Computed values

DFT-HSE06 predicts that Sc2S2Se in No. 71 has an atomic volume of 22.8 A^3/atom.
DFT-PBEsol gives Ba3Fe2ZnO9 in No. 164 an atomic volume of 12.2 A^3/atom.
MS1 predicts that the (110) surface of NaGaO2 in I-42d (5.5 Å film) has a CBM depth below vacuum of 2.78 eV.
DFT-HSE06 predicts that a neutral Si-on-Ge antisite (4-fold site) in GeSiC3 in Cm (30-atom cell) has a N(E) within ~0.4 eV of EF of 0.085 states/eV per atom.
r2SCAN-L gives a (100) slab of PdF4 in No. 43 (6.9 Å thick film) a WF of 8.70 eV.
DFT-r2SCAN predicts that a substitutional Sb impurity at the Mg site (Sb_Mg) in MgZn3SSe3 in No. 8 (1 out of 4) (remark: doubtful: the moment doesn't fit the electron count, so bands are partly filled on this k-mesh) has a calculated largest gap near EF of 0.491 eV and a calculated electronic gap between occupied and empty levels of 0.000 eV.
DFT-HSE06 predicts that the (010) surface of Hf2ZrIrAu2Al3 in Amm2 (17.5 Å film) has a N(E) within ~0.2 eV of EF of 0.379 states/eV per atom.
SG4 gives a substitutional Pb impurity at the Al site (Pb_Al) (site 1 of 3) in WAl5 in No. 182 (1 out of 40) a N(E) within ~0.4 eV of EF of 0.205 states/eV per atom.